First-principles data

Task: estimate the r²SCAN+rVV10 result for Li5RhIr4 in P-6m2 (remark: the magnetic order is undecided).
Answer: largest atom-resolved magnetic moment 0.32 μ_B, magnetization 0.02 T, spin polarization ratio at the Fermi energy (absolute value) 6 % and FM stabilisation energy against the most favourable competing order 0.0 meV per magnetic atom

Q: What does r²SCAN+U give for MnGe₂O₆ in P4₂/mnm?
A: The largest atom-resolved magnetic moment is 2.60 μ_B, the magnetization is 0.42 T and the FM stabilisation energy against the most favourable competing order is 0.8 meV per magnetic atom.

Q: What does r²SCAN+rVV10 give for the copper cobalt indium sulfide Cu₁₁CoIn₄S₁₆ in P4̄?
A: The largest atom-resolved magnetic moment is 2.19 μ_B, the magnetization is 0.00 T, the spin polarization ratio at the Fermi energy (absolute value) is 0.00 % and the FM stabilisation energy against the most favourable competing order is -9 meV per magnetic atom.

Task: estimate the r2SCAN meta-GGA result for the Gd-Mn-Ni compound GdMnNi₄ in F4̄3m.
Answer: largest atom-resolved magnetic moment 7.10 μ_B, magnetization 0.20 T, spin polarization ratio at the Fermi energy (absolute value) 74 % and FM stabilisation energy against the most favourable competing order -42 meV per magnetic atom